Computed values

Q: What does PBEsol give for ordered Mg0.5Zn0.5Ga3 (P4/mmm) (remark: without LO-TO splitting)?
A: The highest Γ-point phonon frequency is 234 cm⁻¹.

Task: estimate the PET-OMat-S (machine-learned potential) result for Ti4As5 (I4/m).
Answer: G_VRH 49.08 GPa, Hill Young's modulus EH 124.6 GPa, elastic stiffness constant C11 175.0 GPa, elastic stiffness constant C12 52.48 GPa, elastic stiffness constant C13 29.18 GPa and elastic stiffness constant C33 242.2 GPa